Calculated properties

r²SCAN run on VPd9Sn2 (P4/mmm) finished: volume dependence of the magnetic moment, ∂ln m/∂ln V = 1.47, bulk modulus = 171 GPa
r²SCAN run on C1 Nb1 Sn1 Ti1 (P-3m1) finished: CIE L* = 73, redness (a*) = 1, b* value = 0.00, chroma C* = 1